Crystal & Symmetry & Case & Functional & Remark & Result \\
\hline
Al2B6N5P3 & P3m1, no. 156 & - & SevenNet-0 (machine-learned potential) & without LO-TO splitting & highest optical phonon frequency at Γ 1033 cm-1 \\
PdRhTaZn & I-4m2, no. 119 & - & PBEsol & - & E_f -0.5 eV atom⁻¹ \\
AlCa4Ni4 & C2/m, no. 12 & under biaxial strain of +1.5% in the (010) plane, other dimensions fixed & r2SCAN+rVV10 & - & D(E) averaged from about 0.2 eV below to about 0.2 eV above EF 0.500 states/eV per atom; E_strained − E_unstrained 3.704 meV per atom; direction-averaged in-plane stress σip (positive for tension) 1.859 GPa \\
Sc2Ti2BiSb & I4mm & - & SevenNet-0 (machine-learned potential) & - & VRH shear modulus G 18.10 GPa; isotropic Young's modulus in the Voigt–Reuss–Hill (VRH) scheme 50.58 GPa; second-order elastic constant C11 90.22 GPa; second-order elastic constant C12 64.39 GPa; second-order elastic constant C13 85.28 GPa; second-order elastic constant C33 140.9 GPa \\